Crystal & System & Functional & Bader charge of the Pb atom (defect charge +1) [e] & Bader charge of the Pb atom (defect charge -1) [e] \\
\hline
orthorhombic antimony triselenide & Pb on the Sb site (Pb(Sb)), Wyckoff position 4c, coordinated by 6 Se at an average distance of 2.95 Å & r2SCAN+rVV10 & 0.97 & 0.93 \\